Compound  Case  Functional  Remark  Transition-state energy relative to the separated reactants [eV]  Barrier height measured from the adsorbed state [eV]  TS energy on the inhibited surface relative to that on the uninhibited surface, each at its best site [eV]  Reaction energy with the products still adsorbed, referenced to the separated reactants [eV]  ΔE, separated reactants → separated products [eV]
methylated amorphous SiO2 (a model of SiOCH), with 2.8 Si-CH3 and 1.4 OH per nm²  reaction Ru(tmm)(CO)3 → Ru(tmm)(CO)2* + CO (Ru(tmm)(CO)3 = tricarbonyl(trimethylenemethane)ruthenium) at a full inhibitor layer of butylphosphonic acid (bound by BuPO3H2 + OH* → PC4H10O3* + H2O; 0.7 per nm²), 1.45 nm² cell  rev-vdW-DF2//r2SCAN+rVV10  not checked against measurements; one patch of a glass that a learned potential made; the slab may have a lower form  1.39  1.91  0.18  1.32  1.47